Calculated properties

* HfCs4SeS3 [P-43n]: r2SCAN+rVV10 ρ_calc 4.20 g/cm^3, ΔE vs. competing phases 12 meV atom⁻¹, cohesive energy Ec 4.04 eV/atom